DFT results

Compound, Case, Method, Remark, Result
gaseous CF3CH2, "name: 2,2,2-trifluoroethyl radical", binary-encounter-Bethe (BEB) theory on Hartree-Fock orbitals with an ωB97M-V threshold, not checked against measurements, total electron impact ionisation cross-section at 100 eV 6.42 Å²; total electron impact ionisation cross-section at 200 eV 5.86 Å²; total electron impact ionisation cross-section at 500 eV 3.85 Å²; total electron impact ionisation cross-section at 1000 eV 2.45 Å²
a-InZnO (In:Zn = 1:3), "H atom (neighbours Zn at 1.69 Å (which has 3 O), In at 1.87 Å (5 O); nearest O at 2.41 and 2.51 Å) at interstitial H (charge -1; as H on metal; nearest metals Zn at 1.7 Å, In at 1.9 Å, Zn at 2.6 Å, Zn at 2.8 Å and Zn at 3.2 Å)", HSE06 on r2SCAN geometries, "such values missed their lab check, which had only other elements; a learned potential made the glass; usually not the lowest form at this charge", quadrupolar coupling C_Q(²H) 0.062 MHz; ηQ 0.38
Mo/Si-terminated A15 Mo3Si(100) roughened by 0.5 monolayer of its own atoms on random lattice sites, "mean over 2 configurations, 95 Å² surface unit cell", PBEsol + Boltzmann transport, the same calculation in r2SCAN missed its lab check on pure metals, "1 - p (0 for a specular surface) 0.830; dρ/d(1/t) per surface in the thick-film limit, averaged over transport directions 16.47 μΩ cm nm; Δρ·d per surface (thick-film limit, current along the less resistive of two orthogonal surface axes) 16.17 μΩ cm nm; resistivity increase times film thickness per surface in the thick-film limit, for current along the more resistive of two perpendicular surface axes 16.77 μΩ cm nm"
gaseous SiF3I, -, PBE0-D3(BJ), -, "μ 1.23 D; HOMO energy level -8.63 eV; computed HOMO–LUMO separation 7.66 eV; zero-point energy, E_ZPE 27.1 kJ mol⁻¹; molar entropy in the standard state at 298 K 329 J/(mol K)"